Calculated properties

At the DFT-r2SCAN level, ZrLaAs in #139 shows a magnetic moment of 0.00 μB per atom. According to r2SCAN+U, PdFeBa2O6 in #225 has a mean Bader basin volume (Ba) of 20.5 Å³, a mean Bader basin volume (Fe) of 7.3 Å³, a mean Bader basin volume (Pd) of 10.6 Å³ and a mean Bader basin volume (O) of 11.8 Å³. According to DFT-r2SCAN, Pd2YSr in #123 has a nearest neighbours (Y–Pd) of 2.96 Å and a nearest neighbours (Sr–Pd) of 3.31 Å. According to r2SCAN+rVV10, YAt2Br in C2/m has a hole density of states mass of 0.97 m_e, an effective density of valence states at 300 K of 2.4e+19 per cm³ and a distance to the next valence band of 0.53 eV. At the r2SCAN+rVV10 level, Hf3Ba2S8 in #12 shows a hole mass (along b) of 1.1 m_e, a hole mass (at 3° from c) of 1.5 m_e and a hole mass (at 3° from the normal to the bc plane) of 11 m_e. At the DFT-r2SCAN level, AlNi2La2 in #71 shows a nearest neighbours (Ni–Al) of 2.57 Å and a nearest neighbours (La–Ni) of 2.95 Å. According to DFT-r2SCAN, Zn2Mg3Sr4 in #12 has a states at the Fermi level per eV per atom of its element (Sr 4d) of 0.99 and a states at the Fermi level per eV per atom of its element (Zn 3d) of 0.005. At the r2SCAN+rVV10 level, Ba6TlI5 in #12 shows a states at the Fermi level per eV per atom of its element (Tl 6s) of 0.002, a states at the Fermi level per eV per atom of its element (Tl 6p) of 0.35, a states at the Fermi level per eV per atom of its element (Ba 5d) of 0.66 and a states at the Fermi level per eV per atom of its element (I 5p) of 0.036.